First-principles data

| compound | symmetry | case | functional | remark | result |
|---|---|---|---|---|---|
| tetragonal LaOs$_{2}$Si$_{2}$ | I4/mmm, #139 | - | RPBE | not checked against measurements | total Fermi surface area, summed over both spins 20.1 Å⁻²; Fermi velocity averaged over the Fermi surface 5.28 ×10⁵ m/s; g(E$_{F}$), electronic density of states per atom at the Fermi level 0.493 states/(eV atom) |
| Mg-Sn co-doped wurtzite GaN with 8.33% Mg and 8.33% Sn on the cation sites | - | 0 GPa, Ga$_{40}$Mg$_{4}$Sn$_{4}$N$_{48}$ quasirandom supercell, single configuration, one polar domain | HSE | not checked against measurements | C11 338 GPa; C12 127 GPa; C13 96 GPa; C33 351 GPa; C44 91 GPa |
| [In(C$_{2}$H$_{4}$NO$_{2}$)(H$_{2}$O)$_{4}$]2+ cation in aqueous media | - | octahedral, singlet, ligand bound by 1 amine N and 1 carboxyl O; ligand, in any protonation state: glycinate | ωB97M-V/SMD//B3LYP-D4 with no outer waters | - | highest occupied molecular orbital (HOMO) energy -10.420 eV; lowest unoccupied MO energy (orbital may be spatially diffuse) -0.039 eV; Gibbs energy of solvation in a continuum solvent -1083.1 kJ mol⁻¹; μ about the COM 22.48 D |
| beta-silicon nitride | P6$_{3}$/m, #176 | O$_\text{N}$-C$_\text{N}$ associate, lowest-energy configuration for each charge state | HSE | the pair may not be bound; the supercell may bias an open shell's anisotropy; not checked against measurements | biaxial strain coefficient of the formation energy ((001) plane, tensile strain positive) in charge state +1, Fermi energy at the valence-band maximum -48 meV/%; rate of change of the formation energy with uniaxial-stress tensile strain along [100], q = +1, Fermi energy at the valence band edge, lowest value over orientations -30 meV/%; max. dE_f/dε over orientations (uniaxial stress ∥ [100], tensile ε > 0, q = +1, E$_{F}$ = E$_{VBM}$) 6 meV/% |
| fluorinated anatase TiO$_{2}$(101) at 10.3 F/nm² | - | reaction Ti(CH3)* + F* + Al(CH3)3(g) → Ti(CH3)2* + AlF(CH3)2(g) at a top Ti atom (originally bonded to 4 O and 2 F), surface area of 1.16 nm² per cell | ωB97M-V//r²SCAN+rVV10 | not checked against measurements; a state may be metastable | ligand uptake energy (negative = exothermic) 0.41 eV |
| a-SiO$_{2}$ slab with 4.1 surface OH per nm² | - | reaction O-[C4H12NSi]* + Hf(NMe2)4 → O-Hf(NMe2)3* + [C4H12NSi]NMe2 (Hf(NMe2)4 = tetrakis(dimethylamido)hafnium) at a full inhibitor layer of bis(dimethylamino)dimethylsilane (bound by SiMe2(NMe2)2 + H* → SiC4H12N* + C2H7N; 2.1 per nm²), less one molecule per cell,, cell footprint 1.45 nm², gas pressure set to 10 Pa | transition-state theory on ωB97M-V//r²SCAN+rVV10 | not checked against measurements; one patch of a glass that a learned potential made; the reference layer relaxed to a lower form; the slab has a lower form; with estimated vibrations | decadic logarithm of the rate coefficient in s⁻¹ for reaction out of the adsorbed state at 250 °C -3.9 |
| gaseous WS2 | - | name: tungsten disulfide | binary-encounter-Bethe (BEB) theory on Hartree-Fock orbitals with an ωB97M-V threshold | not checked against measurements; Hartree-Fock's electronic state may differ from DFT's; a ground state's spin is unsure | σ$_{max}$ (total electron-impact ionization) 12.3 Å²; incident electron energy at maximum ionization cross section 61 eV |
| wurtzite gallium nitride | - | As$_\text{N}$, q = +1, S = 1/2, no electron-phonon scattering, defect density 1e20 cm⁻³, orientational average | r²SCAN + T-matrix and Boltzmann transport | this method missed its lab check on dopants that give free carriers; the defect's scattering is probably a little low; leaves out scattering by the defect's spin or reorientation; rough, as its electronic state depends on the k-points; sensitive to a small gap between the defect's levels | phonon thermal conductivity at 300 K with defect-induced force-constant changes but no mass difference 101 W/m·K |
| O interstitial in amorphous In-Zn-O (In:Zn = 1:3) | - | at a site where it rests at charge 0 as a peroxide ion, with O bonded to Zn at 1.98 Å, In at 2.18 Å, and O bonded to Zn at 1.94 Å, Zn at 2.08 Å, In at 2.27 Å, Fermi level at the conduction band minimum, against ½O2 | HISS | a learned potential made the glass; not checked against measurements, and a related check on crystals missed; a single hole may be bound too weakly; one site in one model | ΔE$_{f}$ (charge -1) 0.22 eV |
| Ir(O)H$_{2}$⁻(g) → Ir(O)H(g) + H⁻(g) | - | - | ωB97M-V//ωB97X-D3(BJ) | not checked against measurements | dissociation energy D_0 4.35 eV |
| TaBr$_{5}$ + HCOOH → Ta(HCOO)Br$_{4}$ + HBr (gas-phase protonolysis) | - | - | ωB97X-D3(BJ) | - | Ta–Br interatomic distance for the bond that reacts in the first reactant 2.46 angstrom; Mayer bond order of the reacting Ta-Br bond in the first reactant 1.15; q(Ta) (Hirshfeld, reactant 1) 0.48 e; separation between the H and O atoms of the second reactant's reacting bond 0.97 angstrom; Mayer bond order of the reacting H-O bond in the second reactant 0.95 |
| MFM capacitor at V = 0 (film: Pca21 HfO$_{2}$ (111), both electrodes: Ru (0001)) | - | single-domain film of 6 cation planes, atomically sharp contacts to hcp ruthenium strained to match it, polarization with respect to the cubic fluorite phase | PBEsol with a finer k-mesh on r²SCAN+rVV10 geometries | the same calculation in r2SCAN+rVV10 missed its lab check; includes any change in the interface's bonding | change in electron Schottky barrier height on polarization reversal (P away from minus toward the electrode) -0.18 eV |
| amorphous In-Ga-Zn-O (In:Ga:Zn = 5:1:3) | - | O atom (neighbours Zn at 2.02 Å (which has 4 O), Zn at 2.04 Å (4 O), In at 2.18 Å (5 O), In at 2.21 Å (6 O)), non-defective cell, melt-quench realization 3, spectrum broadened by 1 eV, photon energies calibrated using the experimental ZnO peak | LAK with a full core hole on r²SCAN geometries | such values missed their lab check; a learned potential made the glass | O K-edge absorption threshold (taken at a cross-section of 0.25 Mb) 531.48 eV; absorption-weighted mean photon energy ⟨E⟩ at the O K edge from 528 to 548 eV 538.41 eV; energy position of peak 1 of 5 in the O K-edge X-ray absorption near-edge structure 532.7 eV; energy of the 2nd of 5 peaks in the O K-edge XANES 535.6 eV; E$_{peak}$ (O K-edge absorption, peak 3 of 5) 539.1 eV; oxygen K-edge absorption peak energy (4th of 5 peaks) 543.5 eV |
| an O vacancy with 2 N in place of 2 O beside it near the interface of amorphous SiO2 on amorphous InGaZnO4 (model 2) | - | 3.2 Å into the amorphous InGaZnO4 from interface 1 | HISS | one site in one model; a metastable level in HSE06; the glass itself may hold the carrier; the defect moves or rebonds away from this site; includes a wider rearrangement of the stack; the same calculation in HSE06 missed its lab check | trap energy E$_{T}$ − E$_{V}$ for the +3/+2 transition, with respect to the a-InGaZnO$_{4}$ valence band 2.98 eV; trap energy E$_{T}$ − E$_{V}$ for the +2/+1 transition, with respect to the a-InGaZnO$_{4}$ valence band 3.22 eV |
| A15 Mo$_{3}$Ir | - | - | TASK | not checked against measurements; the lattice has imaginary phonons at 295 K in one or more functionals | product of bulk resistivity and electron mean free path, ρ₀λ, for constant mean free path 8.95 ×10⁻¹⁶ Ω m² |
| molybdenite (molybdenum disulfide) | P6$_{3}$/mmc, #194 | Ge$_\text{S}$ | HSE | - | d$_{NN}$(Ge–Mo) at q = 0 2.55 angstrom; distance of the Ge atom from the lattice site, charge 0 0.33 angstrom; d$_{NN}$(Ge–Mo) at q = -1 2.52 angstrom; distance of the Ge atom from the lattice site, charge -1 0.19 angstrom |
| α-alumina | R-3c, #167 | Fe$_\text{i}$, charge -1, spin 1/2, about C1 symmetry, nucleus: Al with 6 O at 1.73 to 2.02 Å, 4.49 Å from the atom with the most spin | PBEsol on HSE06 geometries | this charge is never the stable one | ²⁷Al quadrupolar coupling constant -11.5 MHz; Voronoi atomic spin population ρ -0.002 electrons |
| bixbyite indium oxide | - | C$_\text{O}$, charge +2, C1 symmetry, local vibrational mode: the 2nd highest of 3, mainly a stretch of O-C | r²SCAN | its lab check passed, but had no case like this | harm. freq. 1268 cm-1; harmonic LVM frequency (defect carbon as ¹³C instead of ¹²C) 1238 cm-1; harmonic wavenumber after ¹⁶O → ¹⁸O isotopic substitution of one oxygen atom 1.30 Å from the defect's carbon 1242 cm-1 |
| the gas-phase reaction Al(C2H5)I2 → AlHI2 + C2H4 | - | - | transition-state theory on r²SCAN-D4//PBE0-D3(BJ) with Lindemann falloff | the same calculation in ωB97M-V missed its lab check on main-group rates; the saddle lies below the separated products | log10 of the rate constant in s⁻¹ at 300 °C in 100 Pa of N$_{2}$ 0.3 |
| isolated neutral O–Cl diatomic system | - | lowest-energy electronic solution found, vs. two non-interacting atoms | scalar-relativistic MP2 | not checked against measurements | pair potential V(r) at r = 0.8 Å 68.20 eV; pair potential V(r) at r = 0.9 Å 35.51 eV; pair potential V(r) at r = 1 Å 17.30 eV; pair potential V(r) at r = 1.1 Å 7.244 eV; pair potential V(r) at r = 1.2 Å 1.806 eV; pair potential V(r) at r = 1.3 Å -0.981 eV |
| the reaction C2H5* → CH3CH* + H* on N-terminated ε-TaN(10-11) | - | - | r²SCAN+rVV10//rev-vdW-DF2 | the same calculation in rev-vdW-DF2 missed its lab check | forward activation barrier from the adsorbed reactant 0.85 eV |
| bilayer of α-In2Se3-type Ga2S3 (fourfold side down) on α-In2Se3-type Ga2S3 (fourfold side up) sliding from AcBbA BcCaB to AcBbA CaAbC stacking | - | stacking order: bottom → top, anions: uppercase | rev-vdW-DF2 | not checked against measurements | in-plane lattice constant held at the single-layer value 3.616 angstrom; change in the electrostatic potential jump, upper minus lower vacuum 24.6 mV; switchable 2D sheet polarization (half the size of the change in dipole per area normal to the plane) 0.109 pC/m; single-layer 2D elastic constant C$_{11}$ 101.8 N/m; single-layer 2D elastic constant C$_{12}$ 41.5 N/m |
| C | Fd-3m | N on C's site next to a vacancy of C, in the lowest form on its migration path | HSE | the same calculation in r2SCAN missed its lab check | relaxation volume of the defect with charge 0 0.1 Å^3 |
| amorphous MoO3 with 4.1 OH per nm² (a model of molybdenum's native oxide) | - | MoO2Cl2 adsorbed, 1.46 nm² cell | HSE06-D3(BJ)//r²SCAN+rVV10 | not checked against measurements; one patch of a glass that a learned potential made | adsorption energy for molecular (undissociated) adsorption, negative if favorable -0.81 eV |